Simulation summary

In3Sn2Bi2 in Immm | r²SCAN+rVV10 | width of the energy range where the principal components of Re ε differ in sign: 0.00 eV | ⟨ε2^inter⟩ (800–2500 nm): 63
CePaMoO6 in P-31c | r²SCAN+U shifted to the HSE06 gap | RI (long-wavelength limit): 2.53 | ε_inf: 6.42 | real part of the complex refractive index at 589 nm: 1.37 | double refraction at long wavelengths: 0.073 | Δn at 589 nm: 0.384 | absorption threshold for vertical transitions at α = 1 μm⁻¹: 1.48 eV
monoclinic Na3SbF6 in P21/c, #14, 121Sb Mössbauer parameters | r²SCAN | isomer shift at Sb nuclei (InSb standard): -12.45 mm/s | nuclear quadrupole coupling constant of antimony: -1.05 mm/s | main component Vzz of the EFG tensor at Sb: 2.40 ×10²¹ V/m² | EFG asymmetry parameter η at the Sb site: 0.95
orthorhombic Ta2FeB2 in Immm, #71 | r²SCAN | DOS at the Fermi level: 0.33 per eV per atom